crystal & case & method & remark & result \\
\hline
gaseous InMe(OSiH3) & name: methyl(siloxo)indium & binary-encounter-Bethe (BEB) theory on G0W0 levels//ωB97X-D3(BJ) & this method missed its lab check & maximum total EI cross section 13.8 Å² \\
gaseous Ta(NEt2)2 & name: bis(diethylamido)tantalum & binary-encounter-Bethe (BEB) theory on G0W0 levels//ωB97X-D3(BJ) & not checked against measurements & maximum total EI cross section 36.9 Å²; electron energy at the peak of the ionisation cross section 68 eV \\
gaseous SeMe(tBu) & name: (tert-butyl)(methyl)selenium & binary-encounter-Bethe (BEB) theory on Hartree-Fock orbitals with an ωB97M-V threshold & this method missed its lab check & maximum total EI cross section 17.9 Å² \\
gaseous InMe2(SH) & name: dimethyl(sulfanyl)indium & binary-encounter-Bethe (BEB) theory on G0W0 levels//ωB97X-D3(BJ) & this method missed its lab check & maximum total EI cross section 15.4 Å² \\
gaseous Cr(C6H6)(CO)3 & name: (benzene)tricarbonylchromium & binary-encounter-Bethe (BEB) theory on Hartree-Fock orbitals with an ωB97M-V threshold & not checked against measurements; its ionization threshold is unsure & maximum total EI cross section 23.4 Å²; electron energy at the peak of the ionisation cross section 87 eV \\
gaseous SbCl3(PMe3) & name: trichloro(trimethylphosphine)antimony & binary-encounter-Bethe (BEB) theory on G0W0 levels//ωB97X-D3(BJ) & this method missed its lab check & maximum total EI cross section 28.9 Å² \\
gaseous IrO2H & name: hydridodioxoiridium & binary-encounter-Bethe (BEB) theory on G0W0 levels//ωB97X-D3(BJ) & not checked against measurements & maximum total EI cross section 8.53 Å²; electron energy at the peak of the ionisation cross section 88 eV \\
gaseous GeBrI & name: bromoiodogermylene & binary-encounter-Bethe (BEB) theory on G0W0 levels//ωB97X-D3(BJ) & this method missed its lab check & maximum total EI cross section 14.0 Å² \\
gaseous CoI(CO)3 & name: tricarbonyliodocobalt & binary-encounter-Bethe (BEB) theory on G0W0 levels//ωB97X-D3(BJ) & not checked against measurements; a ground state's spin is unsure & maximum total EI cross section 17.4 Å²; electron energy at the peak of the ionisation cross section 84 eV \\
gaseous Mn(CO) & name: carbonylmanganese & binary-encounter-Bethe (BEB) theory on G0W0 levels//ωB97X-D3(BJ) & not checked against measurements & maximum total EI cross section 7.41 Å²; electron energy at the peak of the ionisation cross section 68 eV \\
gaseous InMe2(iBu) & name: isobutyldimethylindium & binary-encounter-Bethe (BEB) theory on Hartree-Fock orbitals with an ωB97M-V threshold & this method missed its lab check & maximum total EI cross section 21.0 Å² \\
gaseous SnCl3(OEt) & name: trichloro(ethoxo)tin & binary-encounter-Bethe (BEB) theory on G0W0 levels//ωB97X-D3(BJ) & this method missed its lab check & maximum total EI cross section 20.5 Å² \\
gaseous LaF2 & name: lanthanum difluoride & binary-encounter-Bethe (BEB) theory on G0W0 levels//ωB97X-D3(BJ) & not checked against measurements & maximum total EI cross section 8.39 Å²; electron energy at the peak of the ionisation cross section 78 eV \\
gaseous Si(NHtBu)2 & name: bis(tert-butylamido)silicon & binary-encounter-Bethe (BEB) theory on Hartree-Fock orbitals with an ωB97M-V threshold & this method missed its lab check & maximum total EI cross section 28.7 Å² \\
gaseous SiCl(NMe2)2 & name: chlorobis(dimethylamido)silicon & binary-encounter-Bethe (BEB) theory on Hartree-Fock orbitals with an ωB97M-V threshold & this method missed its lab check & maximum total EI cross section 21.2 Å² \\
gaseous YEt2(NH2) & name: amidodiethylyttrium & binary-encounter-Bethe (BEB) theory on G0W0 levels//ωB97X-D3(BJ) & not checked against measurements & maximum total EI cross section 21.3 Å²; electron energy at the peak of the ionisation cross section 68 eV \\
gaseous BF3(PMe3) & name: trifluoro(trimethylphosphine)boron & binary-encounter-Bethe (BEB) theory on Hartree-Fock orbitals with an ωB97M-V threshold & this method missed its lab check & maximum total EI cross section 14.8 Å² \\
gaseous GeF3Br & name: bromotrifluorogermane & binary-encounter-Bethe (BEB) theory on Hartree-Fock orbitals with an ωB97M-V threshold & this method missed its lab check & maximum total EI cross section 8.33 Å² \\
gaseous SiHMe & name: hydrido(methyl)silicon & binary-encounter-Bethe (BEB) theory on G0W0 levels//ωB97X-D3(BJ) & this method missed its lab check & maximum total EI cross section 7.74 Å² \\
gaseous InMePh & name: methyl(phenyl)indium & binary-encounter-Bethe (BEB) theory on Hartree-Fock orbitals with an ωB97M-V threshold & this method missed its lab check & maximum total EI cross section 19.9 Å² \\
gaseous RhMe & name: methylrhodium & binary-encounter-Bethe (BEB) theory on G0W0 levels//ωB97X-D3(BJ) & not checked against measurements; a ground state's spin is unsure & maximum total EI cross section 11.3 Å²; electron energy at the peak of the ionisation cross section 69 eV \\
gaseous MgCp(NHMe) & name: (cyclopentadienyl)(methylamido)magnesium & binary-encounter-Bethe (BEB) theory on G0W0 levels//ωB97X-D3(BJ) & this method missed its lab check & maximum total EI cross section 20.8 Å² \\
gaseous SiCpF3 & name: (cyclopentadienyl)trifluorosilane & binary-encounter-Bethe (BEB) theory on Hartree-Fock orbitals with an ωB97M-V threshold & this method missed its lab check & maximum total EI cross section 14.7 Å² \\
gaseous BeF2 & name: beryllium difluoride & binary-encounter-Bethe (BEB) theory on G0W0 levels//ωB97X-D3(BJ) & this method missed its lab check & maximum total EI cross section 3.79 Å² \\
gaseous Zr(OMe)3 & name: trimethoxozirconium & binary-encounter-Bethe (BEB) theory on G0W0 levels//ωB97X-D3(BJ) & not checked against measurements & maximum total EI cross section 20.3 Å²; electron energy at the peak of the ionisation cross section 78 eV \\
gaseous ZrCl2(OiPr) & name: dichloro(isopropoxo)zirconium & binary-encounter-Bethe (BEB) theory on G0W0 levels//ωB97X-D3(BJ) & not checked against measurements & maximum total EI cross section 21.9 Å²; electron energy at the peak of the ionisation cross section 72 eV \\
gaseous [AlI3]2 & name: aluminium triiodide dimer & binary-encounter-Bethe (BEB) theory on G0W0 levels//ωB97X-D3(BJ) & this method missed its lab check & maximum total EI cross section 38.2 Å² \\
gaseous CrO2(OH)(OiPr) & name: hydroxo(isopropoxo)dioxochromium & binary-encounter-Bethe (BEB) theory on G0W0 levels//ωB97X-D3(BJ) & not checked against measurements & maximum total EI cross section 18.3 Å²; electron energy at the peak of the ionisation cross section 89 eV \\
gaseous Zr(NCO)(NMe2)3 & name: tris(dimethylamido)(isocyanato)zirconium & binary-encounter-Bethe (BEB) theory on G0W0 levels//ωB97X-D3(BJ) & not checked against measurements & maximum total EI cross section 35.5 Å²; electron energy at the peak of the ionisation cross section 76 eV \\
gaseous Ge(hmds)2 & name: bis(bis(trimethylsilyl)amido)germanium & binary-encounter-Bethe (BEB) theory on Hartree-Fock orbitals with an ωB97M-V threshold & this method missed its lab check & maximum total EI cross section 53.2 Å² \\
gaseous pyrimidine & - & binary-encounter-Bethe (BEB) theory on G0W0 levels//ωB97X-D3(BJ) & this method missed its lab check & maximum total EI cross section 12.3 Å² \\
gaseous TeMe(SiH3) & name: methyl(silyl)tellurium & binary-encounter-Bethe (BEB) theory on G0W0 levels//ωB97X-D3(BJ) & this method missed its lab check & maximum total EI cross section 13.9 Å² \\